When a (11-20) slab of nickeline (nickel arsenide) (d_slab = 5.5 Å) is calculated with GGA-PBE, the mean density of states in a window of roughly ±0.4 eV centred on EF is 0.670 states/eV per atom.